Computed values

When a (101) film of Zr3Fe2Au (about 9 Å thick (on the ordered crystal's own axes), with Mn for the outermost Fe) is calculated with PBEsol+DMFT, the largest long-lived d-shell local moment in the paramagnetic state is 3.657 μB and the largest instantaneous d-electron local moment is 3.778 μB.

We ran HSE06 on the (100) surface of CdZn4O5 in I-4 (14.7 Å film) and found that its ionization potential is 6.76 eV.

We ran HISS+SOC on a two-dimensional (2D) nanosheet of Ta3TeI7 in P63mc (2 layers thick) (remark: doubtful) and found that its EA is 5.00 eV.

We ran r2SCAN on a neutral Hf vacancy in HfZrRuRh in F-43m (32-atom cell, from the pure elements) and found that its formation energy is 2.18 eV.

When Pb4CdS3Se2 in I4mm is calculated with PBEsol, the volume per atom is 25.7 Å³/atom.

We ran SG4 on h-ditungsten trinitride and found that its DOS within ~0.4 eV of EF is 0.389 states/eV per atom.

We ran r²SCAN+rVV10 on a sheet of TiMoSeTe3 in C2/m (1 layer) and found that its DOS within ~0.2 eV of EF is 0.549 states/eV per atom.

We ran PBEsol+D3 on a (010) slab of MgHgZnTe3 in Cm (4.5 Å thick layer) and found that its ionization potential is 5.45 eV.